Q: What does DFT (r2SCAN) give for Fe2Co5Ge (Pbam)?
A: The plasma frequency is 4.61 eV, the rms Fermi velocity is 4.06 ×10⁵ m/s, the resistivity times mean free path is 12.4 ×10⁻¹⁶ Ω m², the lowest plasma frequency is 4.32 eV, the highest plasma frequency is 4.94 eV and the resistivity times mean free path along best axis is 10.8 ×10⁻¹⁶ Ω m².